HSE06+D3(BJ) run on trigonal PtHf2S6 (P-3m1, trigonal), neutral Pt vacancy, 36 atoms per supercell finished: calculated widest gap in the density of states around E_F = 1.164 eV, calculated HOMO-LUMO energy gap ΔE_HL = 1.164 eV